DFT results

formula  system  theory  remark  calculated doping-induced change in the separation of the host-like conduction and valence band edges [eV]
2H-WS2 (space group P63/mmc) with Sb replacing 1% of the S atoms (3.7×10²⁰ cm⁻³)  bulk layered material, ordered neutral dopants, lattice constants fixed at pristine r2SCAN+rVV10 values, SOC neglected  r2SCAN on r2SCAN+rVV10 geometries  the same calculation in HSE06 missed its lab check  -0.037
Ga-doped wurtzite CdSe (P6₃mc) with 6.25% of the Cd sites replaced by Ga (1.1×10²¹ cm⁻³)  periodic doping, neutral charge state, lattice vectors held at pristine r2SCAN+rVV10 values, SOC off  LAK on r2SCAN geometries  the same calculation in HSE06 missed its lab check  -0.231